Calculated properties

non-crystalline HfO2 with 6.7 surface OH groups per square nanometer, reaction HfCl4 → HfCl3* + Cl* at a full inhibitor layer of ethanethiol (bound by EtSH + OH* → C2H5S* + H2O; 3.3 per nm²), cell footprint 1.19 nm² by rev-vdW-DF2//r²SCAN+rVV10 (remark: not checked against measurements; one patch of a glass that a learned potential made) => reaction energy (from the separated reactants to the adsorbed products) -1.01 eV
S-decorated O vacancy near the interface of amorphous Al2O3 on amorphous InGaZnO4, distance from interface 2 into the amorphous Al2O3: 0.4 Å by HISS (remark: one site in one model; shallow levels aren't counted; includes a wider rearrangement of the stack; its depth differs with its charge) => stable charge with the Fermi level at the VBM of amorphous InGaZnO4 4 e, stable charge with the Fermi level at the CBM of amorphous InGaZnO4 0.00 e
methylated a-SiO2 slab modeling SiOCH, bearing 2.8 Si-CH3 groups and 1.4 OH groups per nm², inhibitor layer of (diethylamino)trimethylsilane (bound by SiMe3(NEt2) + H* → SiC3H9* + C4H11N), cell footprint 1.45 nm² by optB88-vdW//r²SCAN+rVV10 (remark: r2SCAN+rVV10 missed its lab check on layers' densities and losses; another form might fill its gaps; one patch of a glass that a learned potential made; the slab may have a lower form) => reaction energy per added molecule (from 0 to 0.7 per nm²) -1.11 eV, reaction energy per added molecule (from 0.7 to 1.4 per nm²) 0.12 eV
the reaction SiH2F* → SiHF* + H* on Si-terminated Mo5Si3(110) by r²SCAN+rVV10//rev-vdW-DF2 (remark: the same calculation in rev-vdW-DF2 missed its lab check; the barrier may be too low, as DFT didn't follow the whole path) => activation barrier from the adsorbed reactant 0.61 eV
Si2Ti [#63], Ti(Si), 4c Si position, closest atom Si at 2.38 Å by RPBE + defect scattering theory (remark: not checked against measurements) => residual resistivity in the dilute limit (averaged over directions) 40.3 μΩ cm per at.%
O vacancy with 2 added H atoms near the amorphous SiO2/amorphous InGaZnO4 interface, distance from interface 1 into the amorphous SiO2: 0.3 Å by r²SCAN (remark: one site in one model; a metastable level in HSE06; the same calculation in HSE06 missed its lab check) => transition level above valence band of amorphous InGaZnO4 (+1/0) 0.13 eV
amorphous InGaZnO4 of low density (5.53 g/cm³), O atom (bonded to 1 In and 2 Ga; 2.92 Å from the defect) at an O vacancy holding one H (charge +1; as H on metal; the missing O was bonded to 3 In and 1 Ga; nearest metals Ga at 1.9 Å, In at 2.5 Å, In at 2.5 Å, In at 2.6 Å and Ga at 3.3 Å) by HSE06 on r²SCAN geometries (remark: such values missed their lab check; a learned potential made the glass) => quadrupole coupling C_Q of ¹⁷O 4.69 MHz
isolated Zn⁰–Ga⁰ atom pair, collision: head-on, energy: CM frame, electronic state: lowest found by scalar-relativistic Hartree-Fock (remark: not checked against measurements) => distance of closest approach (at 1 eV) 2.200 Å, distance of closest approach (at 3 eV) 1.895 Å, distance of closest approach (at 10 eV) 1.543 Å, distance of closest approach (at 30 eV) 1.265 Å, distance of closest approach (at 100 eV) 1.005 Å, distance of closest approach (at 300 eV) 0.788 Å
Si dangling bond (back-bonded to two Ge and one Si) near the HfO2/SiO2/Si0.75Ge0.25(001) interface with Si0.75Ge0.25 strained to Si, 0.6 Å into the Si0.75Ge0.25 from interface 4, the lower (001) face of Si0.75Ge0.25 against SiO2, total charge 0, reaction: Si• + H2 → Si-H + H by r²SCAN+rVV10 (remark: one path at one site in one model; the released atom ends up bonded, not free; an end point may not be fully relaxed; the same calculation in HSE06 missed its lab check) => energy of the initial state relative to the neutral dangling bond alone and H2 in the gas 0.19 eV, energy of the transition state relative to the neutral dangling bond alone and H2 in the gas 1.16 eV, reaction energy from separated reactants to separated products 1.29 eV
gaseous W(PF3), name: (trifluorophosphine)tungsten by B2GP-PLYP-D3(BJ)//ωB97X-D3(BJ) (remark: not checked against measurements; a ground state's spin is unsure; spin-contaminated; lacks the spin-orbit correction) => anion vertical detachment energy 2.17 eV
4H-SiC [P63mc], La on Si's site, 4H polytype, quasi-cubic (k) Si site, charge -1 by r²SCAN => displacement of La from the lattice site 0.02 Å
SiON wet-etch step in which H3PO4 cleaves the Si-N bond of the model cluster Si(OSiH3)2(NH2)-NHSiH3 in water, 3 extra explicit H2O, [etchant] = 1 M, associative pathway by ωB97M-V/C-PCM//B3LYP-D4 (remark: this method missed its lab check; probably overstates the barrier, as another protonated group would leave first; ωB97M-V's Si-N barriers are far below those from measured etch rates) => Gibbs energy barrier at 25 °C (largest rise from the reactants or any minimum reached first) 35.8 kJ/mol, log10 of the Eyring rate per bond in s⁻¹ (25 °C, 1 mol/L of etchant) 6.5
O on an interstitial site of the asymmetric 48.9° Σ51 grain boundary (1 -4 0)/(-10 -2 7) in bcc Mo, site ranked 102 of 121 by stability with a machine-learned interatomic potential (1 = most stable), 0.81 solute atoms/nm² by r²SCAN + Landauer transport (remark: this method missed its lab check on pure metals' clean boundaries) => specific resistance added to the clean boundary's 0.052 fΩ m², specific resistance 1.07 fΩ m², mean electron reflection probability (incident from the (1 -4 0) grain) 57.6 %, mean electron reflection probability (incident from the (-10 -2 7) grain) 55.4 %, Landauer conductance per area 0.5276 ×10¹⁵ S/m²
amorphous InGaZnO_x (In/Ga/Zn molar ratio 2/1/1), O atom (bonded to 4 In; 2.70 Å from the defect) at an O vacancy (charge +2; the missing O was bonded to 3 In and 1 Zn; nearest metals Zn at 2.1 Å, In at 2.2 Å, In at 2.8 Å, In at 2.9 Å and Ga at 3.1 Å) by r²SCAN (remark: such values missed their lab check; a learned potential made the glass; includes a lasting rearrangement of the glass) => quadrupole coupling C_Q of ¹⁷O 3.29 MHz, field-gradient asymmetry η 0.51
surface-bound MoOBr on (10-11)-oriented hexagonal MoSi2 with silicon termination by rev-vdW-DF2 => zero-point energy change on adsorption 0.05 eV, net Bader charge on the adsorbate -1.21 e, work function change on adsorption (one adsorbate per 1.07 nm²) -0.17 eV, highest harmonic wavenumber of the adsorbate 607 cm-1
gas-phase abstraction pathway from Zn(C2H5)2 + H to Zn(C2H4)(C2H5) + H2 by PBE0-D3(BJ)//ωB97X-D3(BJ) (remark: the same calculation in ωB97M-V missed its lab check on activation energies) => activation enthalpy at 298 K (from separated reactants, doublet path) 10.6 kJ/mol
amorphous InGaZnO_x (In/Ga/Zn molar ratio 1/2/1), Ga atom (bonded to 5 O; 2.99 Å from the defect) at an O vacancy holding two H (charge 0; as two H on metals; the missing O was bonded to 1 Ga and 3 Zn; nearest metals Zn at 1.7 Å, Zn at 1.9 Å, Zn at 1.9 Å, Ga at 2.4 Å and In at 3.5 Å) by r²SCAN (remark: such values missed their lab check; a learned potential made the glass; includes a lasting rearrangement of the glass) => quadrupole coupling C_Q of ⁷¹Ga 14.0 MHz, field-gradient asymmetry η 0.37
Cl in place of Al at the Σ = 3 (112) symmetric tilt grain boundary (tilt axis [1-10]) in L1_2 Al3Sc, 1 solute atom per 1.64 nm² by RPBE (remark: not checked against measurements; the cut leaves faces that lie above the crystal's plain ones) => Rice-Wang change in the work of separation per solute atom (negative if embrittling) (solute left where the cleavage finds it) -2.38 eV
Ru [#194], P on Ru's site at the top of the slip by 1/3[1-100] on (0001) by RPBE on r²SCAN geometries (remark: not checked against measurements) => segregation energy (on the site nearest the fault plane, negative if bound) -0.626 eV
freestanding GaN thin film with (0001) orientation and 4 cation layers derived from the wurtzite structure (P63mc), bare, faces named by its polarization as cut by r²SCAN+rVV10 (remark: not checked against measurements; the film left that phase as it relaxed, and what it became depends on the search) => mean bond length of N bound to 3 cations (at the polarization's negative face) 1.84 Å, mean Bader charge of N bound to 3 cations (at the polarization's negative face) -1.63 e
bilayer of MoSSe (S-Mo-Se from the bottom) on WSe2 midway between AbA BcB and AbA CaC stacking, site letters run upward, cations lowercase and anions uppercase, layers constrained to equal in-plane lattice constants by rev-vdW-DF2 (remark: not checked against measurements; sensitive to the choice of valence shells) => energy relative to AbA BcB stacking 21.87 meV per unit cell, interlayer spacing between the facing atomic planes 3.189 Å
the reaction cyclo[CCCHCHCH]* → CCHCHCHC* on Al/Ni-terminated NiAl(110) by r²SCAN+rVV10//rev-vdW-DF2 (remark: not checked against measurements) => reaction energy (each species adsorbed separately) -0.18 eV
gas-phase reaction Ti(NMe2)4(C2H4) → Ti(NMe2)4 + C2H4 by ωB97M(2)//PBE0-D3(BJ) (remark: not checked against measurements; a ligand is only loosely held) => bond dissociation enthalpy at 298 K 10.6 kJ/mol
gas-phase adduct of SiH2Cl2 with HN(CH3)2 preceding protonolysis to SiH2ClN(CH3)2 and HCl, spin singlet by PW6B95-D3(BJ)//ωB97X-D3(BJ) (remark: not checked against measurements) => enthalpy at 298 K relative to the separated reactants -34.8 kJ/mol
amorphous Ta2O5 with 4.7 OH per nm², dimethylbis(methylcyclopentadienyl)hafnium adsorbed, 1.27 nm² cell by transition-state theory on HSE06-D3(BJ)//r²SCAN+rVV10 (remark: not checked against measurements; one patch of a glass that a learned potential made; the slab has a lower form) => Arrhenius activation energy of molecular desorption (250 °C) 1.56 eV, log10 of the rate constant of molecular desorption in s⁻¹ (150 °C) -0.2, log10 of the rate constant of molecular desorption in s⁻¹ (250 °C) 3.3, log10 of the rate constant of molecular desorption in s⁻¹ (350 °C) 5.7, log10 of the rate constant of molecular desorption in s⁻¹ (450 °C) 7.4
gaseous ZnEt(iPr), name: ethyl(isopropyl)zinc by ωB97M-V//ωB97X-D3(BJ) => change in the cation's energy on relaxing from the neutral's geometry -0.49 eV
the gas-phase reaction AlMeCl2(AsH3) → AlMeCl2 + AsH3 by ωB97M-V//PBE0-D3(BJ) (remark: this method missed its lab check) => bond dissociation enthalpy at 298 K 44.2 kJ/mol, Gibbs energy of reaction at 298 K and 1 bar 4 kJ/mol, Gibbs energy of reaction at 500 K and 1 bar -25 kJ/mol, Gibbs energy of reaction at 700 K and 1 bar -53 kJ/mol
α-Al2O3 [R-3c], Hf on Al's site next to interstitial H, charge -1, C1 but nearly C3 symmetry, local vibrational mode: the 2nd highest of 3 by HSE06 at r²SCAN's lattice => harmonic wavenumber 1203 cm-1
monoclinic (P21/c) HfO2 with Ba on 3.12% of the cation sites and compensating vacancies on 1.56% of the O sites, clamped to the polar phase's (001) plane at -1% biaxial strain, in its own lowest orientation, one quasi-random Hf31BaO63 cell by PBEsol (remark: not checked against measurements) => energy relative to the polar Pca21 film -35.9 meV per formula unit
6.25 cat.% Gd + 3.12 cat.% Ti co-doped tetragonal Hf0.5Zr0.5O2 (P42/nmc) with compensating O vacancies on 1.56% of O sites, fully relaxed, single Zr15Hf14Gd2TiO63 SQS by r²SCAN (remark: the same calculation in r2SCAN+rVV10 missed its lab check) => energy relative to the polar Pca21 phase 10.1 meV per formula unit
reaction Al(CH3CH(CH2)CH3)(acac)* → Al(CH3CH(CH2)CH3)* + acac* on Al-terminated θ-CuAl2(001), acac: acetylacetonate by rev-vdW-DF2 (remark: this method missed its lab check; DFT didn't follow the whole path) => activation barrier from the adsorbed reactant 0.89 eV
amorphous Si3N4 with 4.3 NH2 and 4.3 NH per nm², etch step (*N)2SiF2 + H2O(g) → (*N)SiF2(OH) + *NH (H2O breaking the Si-N back bond; once the site has reacted with 1 HF), at the Si that starts bonded to F at 1.59, F at 1.60, N at 1.72 and N at 1.73 Å, whose 1.72 Å bond breaks, 1.16 nm² cell by r²SCAN+rVV10 (remark: its edge-sharing tetrahedra may be unusually reactive; one patch of a glass that a learned potential made; one site of one small amorphous model; the surface is metastable, as it has a lower form) => change in the cell's outward dipole (with the products adsorbed, from the surface before the step) -0.15 e Å